Computed values

delafossite CuScO2 [R-3m] by PBEsol → density 4.627 g/cm³, mean distance to the nearest neighbour 1.891 Å, lattice constant a 3.207 Å, lattice constant c 16.98 Å, mean distance from the Sc site to its 6 nearest neighbours 2.111 Å; vs lab value: a = 3.22, c = 17.099 Å (delafossite)